DFT results

DFT (r2SCAN) gives Hf2NiCu3 in P4mm a CIELAB lightness of 75, a CIE a* of 0.00, a b* of -1 and a C* of 1.
r²SCAN+rVV10 gives C20H12O5W in P-1 a minimum H–C interatomic distance of 1.08 Å, a minimum C–O interatomic distance of 1.15 Å, a C–C nearest-neighbor distance of 1.25 Å and a minimum W–C interatomic distance of 1.98 Å.
DFT (r2SCAN) gives VCoP in Pnma a V 3d partial density of states at the Fermi level per eV per V atom of 0.12, a Co 3d partial density of states at the Fermi level per eV per Co atom of 0.084 and a P 3p partial density of states at the Fermi level per eV per P atom of 0.016.
DFT (r2SCAN) gives Ni5GaS in P4/mmm an average net Bader charge per Ni atom of 0.06 e, an average net Bader charge per Ga atom of 0.46 e and an average net Bader charge per S atom of -0.73 e.
DFT (r2SCAN) predicts that Ag2ZrTeO6 in Fm-3m has an electron occupation of the 4d subshell per silver atom of 10, a centre of gravity of the occupied Ag 4d states with respect to the top of the valence band of -1.22 eV, an electron occupation of the 4d subshell per zirconium atom of 1.9, a centre of gravity of the occupied Zr 4d states with respect to the top of the valence band of -4.01 eV, an electron occupation of the 5s subshell per tellurium atom of 0.6 and a centre of gravity of the occupied Te 5s states with respect to the top of the valence band of -9.77 eV.
DFT (r2SCAN) gives ZnBeS2 in Cm a convex hull distance ΔE_hull of 42 meV/atom, an E_coh per atom of 3.85 eV per atom and a D_calc of 3.39 g cm⁻³.
hybrid DFT (HSE06) predicts that CrTiV2O6 in R3 has a maximum absolute local magnetic moment on Cr (atomic-sphere integration) of 2.41 μB and a maximum absolute local magnetic moment on V (atomic-sphere integration) of 2.01 μB.
hybrid DFT (HSE06) predicts that NH4VO2(HPO4) in Pca21 has a calculated band-gap energy of 3.95 eV.
hybrid DFT (HSE06) predicts that Rb3Mn2Se4 in C2/c has a calculated band-gap energy of 0.00 eV.
DFT (r2SCAN) predicts that PuIrSn in P-62m has a minimum Ir–Sn interatomic distance of 2.77 Å and a minimum Pu–Ir interatomic distance of 3.02 Å.
r²SCAN+rVV10 predicts that La2AsTe in R-3m has a calculated band-gap energy of 0.00 eV.
DFT (r2SCAN) predicts that SiO2 in P21/c has a density of states effective mass for electrons of 0.55 m_e, an effective density of states in the conduction band at 300 K of 1e+19 cm^-3, an E_CB2 − E_CB1 of 1.91 eV, a hole effective mass of 14 m_e, a hole DOS effective mass of 21 m_e and a valence band effective density of states N_v at 300 K of 2.4e+21 cm^-3.